{"compound": "zinc-blende InSb", "space_group": "F-43m", "system": "Al on In's site, in the growth that favours it most, with chemical potentials relative to the elements of -0.07 eV for Al and 0 eV for In", "method": "r2SCAN+rVV10 with HSE06 band edges", "remark": "an unsure finite-size correction; not checked against measurements", "formation energy in the 0 charge state with the Fermi level at the valence band maximum [eV]": 0.06, "formation energy for E_F in the middle of the band gap [eV]": 0.06}
{"compound": "alpha-quartz GeO2", "space_group": "P3121, no. 152", "system": "Mo interstitial, μ_i = μ_i(pure element) for every species", "method": "HSE", "remark": "a lower state may be missing; an unsure finite-size correction; a hybrid suits this metal reservoir poorly; not checked against measurements", "formation energy in the +6 charge state with the Fermi level at the valence band maximum [eV]": -9.70}